DFT results

1. the gas-phase dissociative electron attachment e⁻ + MnOF2 → MnF2 + O⁻: ωB97M-V//ωB97X-D3(BJ) (remark: not checked against measurements; the double hybrid and the other functionals disagree) thermochemical threshold energy at 0 K 0.98 eV
2. cleavage of the SiH-Si backbond by OH⁻ in water at a corner of the H-capped Si10 cage model of Si(111), 3 further explicit waters, etchant at 1 mol/L, direct path with no adduct: ωB97M-V/SMD//B3LYP-D4 (remark: this method missed its lab check; the change with temperature is unreliable) Gibbs energy barrier at 80 °C (largest rise from the reactants or any minimum reached first) 78.3 kJ/mol, log10 of the Eyring rate per bond in s⁻¹ (80 °C, 1 mol/L of etchant) 1.3
3. tetragonal (P42/nmc) HfO₂:Ca with Ca at a cation-site fraction of 3.12% and compensating V_O at an O-site fraction of 1.56%, stress-free, one quasi-random Hf31CaO63 cell: r2SCAN+rVV10 (remark: this method missed its lab check; linear only in small fields; functionals disagree widely) mean static permittivity (at fixed strain) 61.4, lowest principal static permittivity (at fixed strain) 19.4, middle principal static permittivity (at fixed strain) 68.1, highest principal static permittivity (at fixed strain) 96.9
4. third transition state in the aqueous cleavage of the Si-O bond of SiF2-O in the ring SiF2O(SiH2O)4 (a cluster model of SiO2) by HF with H3O⁺, 3 further explicit waters, etchant at 1 mol/L, its parts already together, associative path; at this point: Si-O breaks: B3LYP-D4/C-PCM Si-O distance (bond to the leaving group) 2.190 Å, magnitude of the imaginary frequency 160 cm-1
5. gas-phase reaction SiF3(OEt) → SiF3 + OEt: ωB97M(2)//PBE0-D3(BJ) (remark: not checked against measurements) bond dissociation enthalpy at 298 K 524.9 kJ/mol
6. amorphous In-Ga-O with In:Ga = 1:5, O atom (bonded to 3 Ga; 3.38 Å from the defect) at an O vacancy (charge +2; the missing O was bonded to 1 In and 2 Ga; nearest metals Ga at 2.0 Å, In at 2.4 Å, Ga at 2.5 Å, Ga at 3.4 Å and Ga at 3.7 Å): r²SCAN (remark: such values missed their lab check; a learned potential made the glass; the structure isn't a minimum in HSE06; includes a lasting rearrangement of the glass) quadrupole coupling C_Q of ¹⁷O 5.79 MHz, field-gradient asymmetry η 0.15
7. InGaZnO₄ in the amorphous phase, O atom (bonded to 1 In and 2 Ga; 3.50 Å from the defect) at interstitial H (charge +1; as a hydroxyl; nearest metals Ga at 2.4 Å, Zn at 2.6 Å, Ga at 2.6 Å, Ga at 3.1 Å and Zn at 3.1 Å): HSE06 on r2SCAN geometries (remark: such values missed their lab check; a learned potential made the glass) quadrupole coupling C_Q of ¹⁷O 5.44 MHz
8. pair of neutral V and La atoms in vacuum, lowest electronic state found, head-on collision, by centre-of-mass energy: scalar-relativistic ωB97M-V (remark: not checked against measurements) distance of closest approach (at 1 eV) 1.820 Å, distance of closest approach (at 3 eV) 1.723 Å, distance of closest approach (at 10 eV) 1.557 Å, distance of closest approach (at 30 eV) 1.352 Å, distance of closest approach (at 100 eV) 1.090 Å, distance of closest approach (at 300 eV) 0.856 Å
9. adsorbed SiCl₂I₂ on the silicon-terminated (210) surface of TiSi (indexed with b < c < a): optB88-vdW//rev-vdW-DF2 (remark: the same calculation in rev-vdW-DF2 missed its lab check on binding energies; an adsorbate has partly split; some starts fell apart, so it may be short-lived) harmonic free energy of adsorption at 10 Pa (200 °C) -0.81 eV, harmonic free energy of adsorption at 10 Pa (300 °C) -0.54 eV, harmonic free energy of adsorption at 10 Pa (400 °C) -0.29 eV
10. free-standing (001) slab of polar orthorhombic (Pca21) Hf₀.₅Zr₀.₅O₂ with 6 cation layers, polar axis c, Hf and Zr in alternate planes, with 1 × (O replaced by NH) on each face per 26 Å² cell, faces named by its polarization as cut: HSE06 on r2SCAN+rVV10 geometries (remark: not checked against measurements; the film left that phase as it relaxed, and what it became depends on the search) excess energy per surface area (mean of both faces, relative to the crystal and free NH3 and H2O at 0 K) 1.974 J/m², energy relative to the bulk monoclinic (P21/c) phase and free NH3 and H2O at 0 K 610.1 meV per cation
11. added Al atom in a-In₂O₃, charge +3, Fermi level at mid-gap, mean over cells' lowest sites: r²SCAN (remark: not checked against measurements; a learned potential made the glass) solution energy (against bulk Al) -7.39 eV, solution energy (against a free Al atom) -10.98 eV
12. reaction Ir(Cp)* → Ir(cyclo[CCHCHCHCH])* + H* on Ir(211): r2SCAN+rVV10//rev-vdW-DF2 (remark: this method puts whole depositions too far uphill) reaction energy (each species adsorbed separately) -0.32 eV
13. post-reaction complex of the ligand exchange TiI₄ + Zn(C₂H₅)₂ → Ti(C₂H₅)I₃ + Zn(C₂H₅)I in the gas phase, singlet: ωB97X-D3(BJ) I-Zn Mayer bond order (shorter additional bond between the two reactants) 0.47, I-Zn distance (longer additional bond between the two reactants) 2.83 Å, I-Zn Mayer bond order (longer additional bond between the two reactants) 0.31, total Hirshfeld charge on the first reactant's atoms -0.14 e
14. the reaction CH3C* → CH2C* + H* on N/Ti-terminated TiN(100): r2SCAN+rVV10//rev-vdW-DF2 (remark: the same calculation in rev-vdW-DF2 missed its lab check; the saddle has no imaginary mode on a rigid slab) activation barrier from the adsorbed reactant 0.96 eV
15. dissociative ionization of gaseous SeCl₄ into SeCl₃ + Cl⁺ + 2 e⁻ by electron impact: PBE0-D3(BJ)//ωB97X-D3(BJ) (remark: not checked against measurements) thermochemical threshold energy at 0 K 14.84 eV
16. shorted MIM capacitor with a wurtzite Al₀.₆₇Sc₀.₃₃N(0001) dielectric and Cu(111) electrodes, 8 cation planes thick, ordered alloy with zigzag chains of the rarer cation, fcc Cu strained to fit the film, abrupt single-domain model: RPBE on r2SCAN+rVV10 geometries (remark: the same calculation in HSE06 missed its lab check) electron barrier (interface that the polarization points away from) 1.46 eV, electron barrier (interface that the polarization points toward) 1.20 eV, hole barrier (interface that the polarization points away from) 1.44 eV, hole barrier (interface that the polarization points toward) 1.70 eV
17. polar orthorhombic HfO₂ [#29], sodium in an interstitial position (Naᵢ): HSE06 (remark: this charge state isn't settled) distance from the Na atom to its nearest neighbour, O (charge -1) 2.00 Å
18. Si(100)-(2×1), with one H on each dimer atom, reaction Si-H* + Si2Cl6 → Si-Si(SiCl3)Cl2* + HCl, 1.18 nm² cell: r2SCAN+rVV10 H-Cl distance at the transition state (a bond that the reaction forms) 1.88 Å, Si-Si distance at the transition state (a bond that the reaction forms) 2.73 Å, Si-H distance at the transition state (a bond that the reaction breaks) 1.74 Å, Si-Cl distance at the transition state (a bond that the reaction breaks) 2.93 Å, lower bound on the transition state's imaginary frequency 526 cm-1
19. Mo(110), with half a layer of O in threefold hollows (2×1), N atom (bonded to 2 C and Hf, and to Mo of the surface) of intact adsorbed Hf(NMe2)4, coverage 0.89 per nm²: r2SCAN ΔSCF on r2SCAN+rVV10 geometries (remark: its lab check passed, but had no case like this; partly dissociated, with a bond stretched by over 18%; at best metastable, as a reacted form is lower) core-level N 1s binding energy (from the Fermi level, calibrated to one measured line) 398.19 eV
20. gaseous BHBr2, name: dibromoborane: B2GP-PLYP-D3(BJ)//ωB97X-D3(BJ) (remark: not checked against measurements) vertical electron affinity 0.08 eV, adiabatic electron affinity 0.52 eV, anion vertical detachment energy 1.47 eV
21. Li and Ti co-doped wurtzite AlN (2.08% and 4.17% of cation sites, respectively), stress-free, one quasi-random Al45Ti2LiN48 cell: r2SCAN+rVV10 (remark: not checked against measurements) lattice constant a 3.117 Å, lattice constant c 4.971 Å
22. cyclo[C(C(CH)(CH₂))CCHC(CH₂)CHCH]/Ru(10-15) adsorption system: optB88-vdW//rev-vdW-DF2 (remark: the same calculation in rev-vdW-DF2 missed its lab check) formation energy (against CH4(g) and H2(g)) 7.51 eV
23. single Mo adatom on the W(110) surface whose outermost layer is one-quarter Pt: transition-state theory on PBEsol with r2SCAN+rVV10's prefactor (remark: not checked against measurements; the added element's arrangement is assumed) rate per path of hopping in the easiest direction (25 °C) 3.3e-09 s⁻¹, rate per path of hopping in the easiest direction (100 °C) 5.3e-05 s⁻¹, rate per path of hopping in the easiest direction (250 °C) 3.4 s⁻¹, rate per path of hopping in the easiest direction (400 °C) 1500 s⁻¹
24. monoclinic ZrO2 [P21/c], La on Zr's site, charge 0, spin 1/2, about C1 symmetry, nucleus: Zr with 7 O at 2.01 to 2.34 Å, 2.12 Å from the atom with the most spin: PBEsol on HSE06 geometries (remark: a lower, rearranged state exists; the isotropic part lacks core polarization) axial ⁹¹Zr hyperfine coupling b (A∥ = a + 2b) -1.39 MHz
25. β-Si3N4(0001) with 6.0 NH2 and 6.0 NH per nm², after adsorbing 2.7 HF per nm², 1.50 nm² cell: r2SCAN+rVV10 highest occupied level of the slab (relative to vacuum) -4.75 eV, lowest unoccupied level of the slab (relative to vacuum) -0.60 eV
26. the reaction BOCH(CH2N(CH3)2)(CH3)* → dmap* + B* on Ni(111), dmap: 1-dimethylamino-2-propoxide: rev-vdW-DF2 (remark: not checked against measurements) reaction energy (each species adsorbed separately) 1.35 eV
27. elementary step CH₂F₂* + * → CHF₂* + H* on Rh(111): harmonic transition-state theory on optB88-vdW//rev-vdW-DF2 (remark: the same calculation in rev-vdW-DF2 missed its lab check on barriers) log10 of the forward rate constant in s⁻¹ (200 °C) 5.2, log10 of the forward rate constant in s⁻¹ (300 °C) 6.4, log10 of the forward rate constant in s⁻¹ (400 °C) 7.2, log10 of the backward rate constant in s⁻¹ (300 °C, per site at unit coverages) 4.9, log10 of the reaction probability per collision from the gas (300 °C) -6.1
28. amorphous In-Zn-O with In:Zn = 1:5, Zn atom (bonded to 4 O; 3.60 Å from the defect) at an O vacancy holding one H (charge -1; as H on metal; the missing O was bonded to 4 Zn; nearest metals Zn at 1.8 Å, Zn at 1.9 Å, Zn at 2.2 Å, Zn at 2.8 Å and Zn at 3.4 Å): HSE06 on r2SCAN geometries (remark: such values missed their lab check; a learned potential made the glass; it may ionize in a larger cell; metals trap two of the electrons, and in HSE06 such forms are almost never as stable as charge +1) quadrupole coupling C_Q of ⁶⁷Zn 22.0 MHz
29. Al(C₂H₅)₃F* → Al(C₂H₅)₂F* + C₂H₅* on Al-terminated Al₃Ti(110): r2SCAN+rVV10//rev-vdW-DF2 (remark: this method puts whole depositions too far uphill) reaction energy (each species adsorbed separately) -0.22 eV
30. the reaction Si(CH3)2(N(C(CH3)(NCH(CH3)2))(CH(CH3)2))* → iPr-amd* + Si(CH3)2* on Cu(111), iPr-amd: N,N'-diisopropylacetamidinate: harmonic transition-state theory on rev-vdW-DF2 (remark: this method missed its lab check on barriers) log10 of the forward rate constant in s⁻¹ (200 °C) 6.1, log10 of the forward rate constant in s⁻¹ (300 °C) 7.3, log10 of the forward rate constant in s⁻¹ (400 °C) 8.1, log10 of the backward rate constant in s⁻¹ (300 °C, per site at unit coverages) 7.8
31. AlHf₂ [#140], r2SCAN structure: LAK + Boltzmann transport with a constant mean free path (remark: the same calculation in r2SCAN missed its lab check; so anisotropic that a polycrystal's value can lie far from the mean) apparent carrier density from the size of the mean Hall coefficient at 295 K 3.20 ×10²² cm⁻³, Hall mobility at 295 K per nm of mean free path 1.42 cm²/(V s)
32. gas-phase reaction Zr(tBu)(OMe)3 → ZrH(OMe)3 + Me2C=CH2: r2SCAN-D4//PBE0-D3(BJ) (remark: not checked against measurements) activation enthalpy at 298 K (one step) 125.8 kJ/mol